Crystal & Space group & Case & measured & Theory & Remark & Result \\
\hline
In3Pd2 & P-3m1 & substitutional Sb impurity at the In site (11-fold site), 1 of 18 replaced & - & HISS & doubtful & near-Fermi-level density of states (DOS, window half-width ≈ 0.4 eV) 0.236 states/eV per atom \\
AsBa4Se2 & Cmcm & (110)-oriented surface, 8.7-Å-thick slab & - & r2SCAN+SOC & - & ionization potential (IP) 2.02 eV \\
Al2Cu4Sr3 & C2/m & - & - & r2SCAN+SOC & - & near-Fermi-level density of states (DOS, window half-width ≈ 0.4 eV) 0.473 states/eV per atom \\
Hf2Rh3Ti & P4/mmm & (101)-oriented surface, 8.8-Å-thick slab & - & r2SCAN+SOC & doubtful: it includes the strain energy of another functional's geometry & surface energy σ 2.22 J m-2 \\
Co2InMnN & P2/m & substitutional Sn impurity at the In site, 1 of 6 replaced & - & DFT-PBEsol & not the ground state; doubtful & near-Fermi-level density of states (DOS, window half-width ≈ 0.4 eV) 0.889 states/eV per atom; degree of spin polarisation around EF -22.38 %; total spin magnetic moment of the cell 7.635 μ_B; largest atomic spin magnetic moment 2.001 μ_B \\
Co4GaY4 & C2/m & (010)-oriented surface, 6.0-Å-thick slab & - & DFT-HSE06 & doubtful: it includes the strain energy of another functional's geometry & surface energy σ 0.73 J m-2 \\
Cs2Tl3Br5 & C2/m & Pb substituting for Tl (6-fold site), 1 in 9 & - & DFT-r2SCAN & - & substitution energy 1.59 eV \\
AgIn4Ni & P4/mmm & - & - & rev-vdW-DF2 & - & near-Fermi-level density of states (DOS, window half-width ≈ 0.4 eV) 0.418 states/eV per atom \\
C3Ge2N3Zr8 & P-3m1 & neutral Ge vacancy, 48-atom simulation cell, with respect to the elemental phases & - & DFT-r2SCAN & - & formation enthalpy 2.14 eV \\
N4TiV3 & Pm-3m & - & - & DFT-r2SCAN & - & mass density 6.007 g/cm^3; mean nearest-neighbor separation 2.070 Å; a-axis length 4.140 Å; average distance from Ti to its 6 nearest neighbors 2.070 Å; average distance from V to its 6 nearest neighbors 2.070 Å \\
Ir3Mo & P63/mmc & substitutional In impurity at the Mo site, 1 of 6 replaced & - & MACE-MPA-0 (machine-learned potential) & - & substitution energy 1.85 eV \\
Ir2MgNb2 & P4/mbm & (100)-oriented surface, 3.8-Å-thick slab & - & DFT-PBEsol & - & electron work function 4.35 eV \\
Ba2MgO6Pt & Fm-3m & neutral Ba vacancy, 30-atom simulation cell, with respect to the elemental phases & - & DFT-HSE06 & doubtful: it includes the strain energy of another functional's geometry & formation enthalpy 10.00 eV \\
Al4NiSi2Y2 & I4/mmm & (101)-oriented surface, 8.0-Å-thick slab & - & PET-OMat-S (machine-learned potential) & - & surface energy σ 1.30 J m-2 \\
Ga3In2P3S3 & Pmm2 & - & - & DD-RSH-CAM & - & calculated band gap Eg 2.27 eV \\
AgS2 & P2/c & neutral Li interstitial, cell size N_atoms = 24 & - & DFT-HSE06 & - & calculated largest gap near EF 1.310 eV; calculated HOMO-LUMO energy gap ΔEHL 0.000 eV \\
Au4Cu & I4/m & (100) surface, 6.4 Å film & Cu0.2Au0.8 (alloy): mean surface energy = 1.14 J/m² (1123 K) & DFT-PBEsol & - & surface energy σ 1.45 J m-2 \\
monoclinic AlNbO4 & - & (110)-oriented surface, 7.2-Å-thick slab & - & mTASK & - & electron affinity 2.15 eV \\
Ca3N3V & Cmcm & - & - & DFT-r2SCAN & - & calculated largest gap near EF 1.060 eV; calculated HOMO-LUMO energy gap ΔEHL 1.060 eV \\
MoTa2W4 & R-3m & neutral H interstitial, cell size N_atoms = 28 & - & DFT-HSE06 & - & near-Fermi-level density of states (DOS, window half-width ≈ 0.4 eV) 0.299 states/eV per atom \\
Ba2CuO8P2 & C2/m & (001)-oriented surface, 6.6-Å-thick slab & - & HISS & not the ground state & ionization potential (IP) 7.36 eV \\
As5GaIn4 & Cm & neutral Ga-on-In antisite (site 1 of 4), 30-atom simulation cell, with respect to the elemental phases & - & DFT-r2SCAN & - & formation enthalpy -0.06 eV \\
SSeW & - & sheet & - & TASK & - & ionization potential (IP) 5.46 eV \\
Cu3Ni2Y2 & C2/m & (100)-oriented surface, 8.8-Å-thick slab & - & BEEF-vdW & - & near-Fermi-level density of states (DOS, window half-width ≈ 0.2 eV) 0.594 states/eV per atom \\
Ca2CuNi3Si2 & P3m1 & neutral Si vacancy (next to 3 Cu and 3 Ni), cell size N_atoms = 32 & - & r2SCAN+rVV10 & - & near-Fermi-level density of states (DOS, window half-width ≈ 0.4 eV) 0.509 states/eV per atom \\
Cs2Po5 & C2/m & (001)-oriented surface, 10.6-Å-thick slab & - & DFT-r2SCAN & - & surface energy σ 0.16 J m-2 \\
Au3In2Sn & P21/m & (010)-oriented surface, 7.7-Å-thick slab & - & DFT-r2SCAN & - & electron work function 4.04 eV \\
Nb2CoSi2 & C2/m & - & - & DFT-r2SCAN & - & volume per atom 14.1 Å3/atom \\
Ag6Al4Y & P-6m2 & neutral H interstitial, cell size N_atoms = 33 & - & DFT-r2SCAN & - & maximum host-atom displacement Δr_max 0.134 Å \\
AsGa5N2P2 & Imm2 & (100)-oriented surface, 7.3-Å-thick slab & - & HISS & - & calculated direct band gap 1.525 eV \\
FeLiN & Pmn21 & (100)-oriented surface, 7.1-Å-thick slab & - & N12 & doubtful: it includes the strain energy of another functional's geometry & surface energy σ 1.75 J m-2 \\
Au2Cu3 & P4/m & substitutional Ni impurity at the Au site, 1 of 12 replaced & - & HISS & - & near-Fermi-level density of states (DOS, window half-width ≈ 0.4 eV) 0.201 states/eV per atom \\